Calculated properties

Compound, System, Method, Remark, Result
an O dangling bond (backed by one Al) near the interface of amorphous Al2O3 on monolayer MoS2, "0.9 Å into the amorphous Al2O3 from interface 2, total charge 0, reaction: O-H + H′2 → O-H′ + HH′", HISS + transition-state theory with a kT/h prefactor, one path at one site in one model; not checked against measurements, log10 of the zero-point-energy-corrected forward reaction frequency in Hz (s⁻¹) at 125 °C -11.1; log10 of the zero-point-energy-corrected forward reaction frequency in Hz (s⁻¹) at 400 °C -1.0; log10 of the ZPE-corrected reverse rate constant in s⁻¹ at 125 °C -11.0; log10 of the ZPE-corrected reverse rate constant in s⁻¹ at 400 °C -1.0
V_O near an interface of the Al-doped HfO2/SiO2/Si(001) stack, "0.2 Å into the amorphous HfO2 from interface 3, the second interface of SiO2 with HfO2, total charge +1, reaction: H in the O vacancy → the vacancy + H on a nearby anion", r²SCAN + transition-state theory with a kT/h prefactor, one path at one site in one model; an end point may not be fully relaxed; not checked against measurements, log10 of the zero-point-energy-corrected forward reaction frequency in Hz (s⁻¹) at 125 °C -13.2; log10 of the zero-point-energy-corrected forward reaction frequency in Hz (s⁻¹) at 400 °C -2.3